LAK run on TiSnSi2S8 (P-42m) (remark: doubtful: it includes the strain energy of another functional's geometry) finished: energy of mixing ΔE_mix (reference states: SnSiS₄ and TiSiS₄, both in space group P4̄m2) = 6.253 meV/atom